LAK on r²SCAN geometries run on amorphous phase of In-Ga-Zn-O with 1:1:4 cation stoichiometry, O atom (bonded to 1 Ga and 3 Zn at 1.86 to 2.09 Å), no defects, quench #1 (remark: such values missed their lab check; a learned potential made the glass) finished: ¹⁷O NMR quadrupolar coupling parameter C_Q = 1.99 MHz
ωB97M-V/C-PCM//B3LYP-D4 run on the aqueous cleavage of the Ti-N bond of Ti(OH)3-NHTi(OH)3 (a cluster model of the oxidised surface of a nitride of Ti) by F⁻, 3 further explicit waters, etchant at 1 mol/L, a path on which the metal first binds the new group (remark: this method missed its lab check; includes the metal's uptake of water; the metal may hold too few waters; forms with a further bridge, which can be much lower, were left out) finished: Gibbs free energy of association of the separated reactants into the reactant complex at 25 °C = -20.3 kJ/mol, first transition-state free energy referenced to the reactants at infinite separation (titanium–fluorine bond formation, 25 °C) = -19.1 kJ/mol, relative Gibbs energy ΔG of the intermediate (bond uncleaved, incoming non-water group bound to the metal, 25 °C, separated reactants as zero) = -52.9 kJ/mol, free energy of the second transition state (Ti–N bond breaking) relative to the isolated reactants at 25 °C = -46.4 kJ/mol, Gibbs free energy of the product complex relative to the separated reactants at 25 °C = -90.9 kJ/mol
r²SCAN+rVV10 with spin–orbit coupling run on substitutional Fe on the S site in freestanding 2H-MoS2 monolayer (remark: such values missed their lab check) finished: (1+/0) donor level above the valence band = 0.59 eV, (1+/0) donor level below the conduction band = 1.14 eV, defect level ε(+1/0) with respect to the vacuum level = -5.53 eV, (0/1−) acceptor level above the valence band = 1.59 eV, (0/1−) acceptor level below the conduction band = 0.14 eV, defect level ε(0/-1) with respect to the vacuum level = -4.54 eV
HSE06 on r²SCAN geometries run on gallium zinc oxide (amorphous, 1 Ga per 5 Zn), Zn atom (bonded to 4 O; to 5 O without the defect; 2.69 Å from the defect) at an O vacancy holding one H (charge -1; as H on metal; the missing O was bonded to 4 Zn; nearest metals Zn at 1.8 Å, Zn at 1.8 Å, Zn at 2.2 Å, Zn at 2.7 Å and Zn at 3.3 Å) (remark: such values missed their lab check; a learned potential made the glass; metals trap two of the electrons, and in HSE06 such forms are almost never as stable as charge +1) finished: electric quadrupole interaction constant C_Q(⁶⁷Zn) = 17.7 MHz